Simulation summary

Ta3W3Mo2 in Immm, No. 71, +2.4% uniaxial strain along [001]
functional: PBEsol
density of states within about 0.2 eV of the Fermi level: 0.483 states/eV per atom
energy relative to the unstrained cell: 8.578 meV/atom
uniaxial stress, positive in tension: 6.918 GPa